Simulation summary

Calculations on Sc3Ga2N5 in C2/m (-1.5% biaxial strain in the (001) plane) with MACE-MPA-0+D3(BJ) (machine-learned potential) yield a cell volume per atom of 10.3 Å³/atom. Calculations on Ba2TiSnO6 in P4/mmm, no. 123 (ε_[001] = +1%, uniaxial) with MACE-MPA-0 (machine-learned potential) yield a cell volume per atom of 13.9 Å³/atom. Calculations on YSc2In2N5 in Imm2, no. 44 (+2% equibiaxial strain in (001), other strain components zero) with r2SCAN (remark: doubtful) yield a harmonic mean of the directional hole effective masses of 0.369 m_e. With r2SCAN, we obtain for B3N2P in P3m1, no. 156 an a-axis lattice constant of 2.782 Å, a c-axis lattice parameter of 13.76 Å, a mass density of 3.290 g/cm^3 and an average distance from each atom to its closest neighbor of 1.624 Å. With PET-OMat-S (machine-learned potential), we obtain for Hf3SiO8 in Immm, no. 71 (-2.25% (100) biaxial strain) a strain-induced change in total energy of 14.10 meV/atom and a half-trace of the in-plane stress tensor (compression negative) of -8.954 GPa. With MACE-MPA-0 (machine-learned potential), we obtain for a 2D slab of lanthanum diiodide (remark: without LO-TO splitting) a highest Γ-point phonon frequency of 133 cm^-1. Calculations on Mg2CdO3 in Immm, no. 71 (+3% (001) biaxial strain) with HSE06@PBE yield a calculated electronic band gap of 3.04 eV. Calculations on NiAg2Al3 in P4/mmm, no. 123 (+1.5% equibiaxial strain in (001), other strain components zero) with WC yield a near-Fermi-level density of states (DOS, window half-width ≈ 0.2 eV) of 0.307 states/eV per atom.